Calculated properties

gaseous GeMeF⁻ (doublet, anion of: fluoro(methyl)germanium) was studied in ωB97X-D3(BJ), where its zero-point energy equals 0.991 eV, its minimum harmonic frequency ω_min equals 125 cm^-1 and its highest harmonic frequency ω_max equals 3089 cm^-1. Within optB88-vdW//r2SCAN+rVV10, the reaction MoCl5 → MoCl4* + Cl* at a full inhibitor layer of 1-octanethiol (bound by OctSH → C8H17S* + ½ H2; 5.9 per nm²) on clean molybdenum (110) surface (1.54 nm² cell) (remark: not checked against measurements; the top may be a constrained point on the way into the layer) is found to have an ETS relative to the separated reactants of 2.63 eV. the 180° (010) wall between ferroelectric domains of Pca21 orthorhombic ZrO2 (with the tetragonal pattern reversed and the polar layers shifted by half a cell, strained across the polar axis by 0% along a and +3% along b) was studied in r²SCAN (remark: not checked against measurements; the cell's two walls may interact; the path didn't fully converge), where its coherent domain-wall motion barrier per step, with O kept in its cation tetrahedron equals 326.9 mJ/m². The reaction aniline → NHPh* + H* (by N-H scission, opening one of the surface's Si-Si bonds) on (110) face of silicon in which every outermost atom carries one hydrogen atom (1.25 nm² cell, gas at 10 Pa) was studied in transition-state theory on ωB97M-V//r2SCAN+rVV10 (remark: r2SCAN+rVV10 missed its lab check on sticking probabilities), where its Arrhenius activation energy at 250 °C, relative to the adsorbed state equals 1.57 eV, its log10[k(250 °C)/s⁻¹] for the adsorbed precursor state reacting equals -3.7, its decadic logarithm of the reverse reaction rate constant, k in s⁻¹, at 250 °C equals -0.3 and its log10 of the forward turnover frequency in s⁻¹ at 250 °C, neglecting the reverse reaction equals -11.3.